DFT results

- CoNiAlSi₂ (P2/m, No. 10), superlattice with a 1 + 1 repeat: r²SCAN ρ_calc 5.442 g/cm^3, mean NN distance 2.269 Å, a 4.565 Å, b-axis length 3.935 Å, c 6.821 Å, conventional unit cell angle β 90.12 deg
- BaCaMg4Sb4 (Cmme), 2 + 2 superlattice: LDA (remark: doubtful: it includes the strain energy of another functional's geometry) E_form -0.69 eV/atom
- BaSrCoGe (Pm, No. 6), superlattice with a 1 + 1 repeat: HSE06 density of states N(E) averaged over approximately EF ± 0.4 eV 0.828 states/eV per atom
- Sc2SeSF2 (P21/m), 2 + 2 superlattice: r²SCAN harmonic average of the effective mass of holes over crystal directions 0.498 m_e
- CoTeS (Pmn2₁, No. 31): GGA-PBEsol density of states N(E) averaged over approximately EF ± 0.4 eV 0.734 states/eV per atom, spin polarisation in the vicinity of the Fermi level 0.40 %, maximum spin magnetic moment on a single atom 0.203 μ_B
- AuIn₂ (P6₃/mmc, No. 194): LDA density of states N(E) averaged over approximately EF ± 0.4 eV 0.370 states/eV per atom
- Mn₂FeIr₂CoAl₂ (P4̄m2, No. 115): r²SCAN maximum spin magnetic moment on a single atom 3.463 μ_B
- LaCuHgAu (Amm2), 1 + 1 superlattice: HSE06 V/N 22.9 Å³ per atom